formula  symmetry  system  method  remark  result
PbGa2  #139  -  DFT (PBEsol)  -  formation energy 0.07 eV/atom
CuAlF6  #147  -  DFT (r2SCAN)  doubtful  largest spin moment on one atom 1.135 μB; energy relative to the R-3 order -23.92 meV/atom
Ga5N2Sb3  R3m  -  PET-OMat-S (machine-learned potential)  -  formation energy 0.18 eV/atom
MoNi5  #189  pressurized to 20 GPa  WC  -  density of states within about 0.2 eV of the Fermi level 1.055 states/eV per atom
LiYbMn2P2  #164  -  DFT (r2SCAN)  not the ground state; doubtful  elastic constant C33 205.9 GPa; elastic constant C44 85.00 GPa; Poisson's ratio (Hill average) 0.224; longitudinal speed of sound in a polycrystal 5.723 km/s; transverse speed of sound in a polycrystal 3.413 km/s; elastic Debye temperature 470.1 K
Mo2O3  R-3c  -  DFT (r2SCAN)  -  calculated band gap 0.00 eV
VNbFe4  #216  -  SevenNet-0 (machine-learned potential)  without LO-TO splitting  highest zone-center phonon frequency 330 cm-1
ZrTi2SnS8  #156  -  SCAN0  -  calculated smallest direct gap 2.276 eV
ordered Mg0.25Cd0.5Zn0.25Se  #111  -  HSEsol  -  calculated smallest direct gap 2.076 eV; hole mass (harmonic mean over directions) 0.333 m_e
ScBiSe3  #11  -  DFT (PBEsol)  -  mean electron effective mass 0.54 m_e
Sr2CaBr6  #12  -1.5% uniaxial strain parallel to [001]  r2SCAN0  -  calculated smallest direct gap 6.495 eV
Au3Ga  Immm  -  DFT-LDA  doubtful: it includes the strain energy of another functional's geometry  formation energy -0.10 eV/atom